Computed values

## amorphous gallium zinc oxide with an atomic Ga:Zn ratio of 1:1, O atom (bonded to 2 Ga and 1 Zn; 2.92 Å from the defect) at an O vacancy (charge +2; the missing O was bonded to 2 Ga and 1 Zn; nearest metals Ga at 2.0 Å, Ga at 2.4 Å, Zn at 2.7 Å, Ga at 3.5 Å and Ga at 3.7 Å)
LAK on r2SCAN geometries results
remark: such values missed their lab check; a learned potential made the glass
quadrupole coupling C_Q of ¹⁷O: 4.41 MHz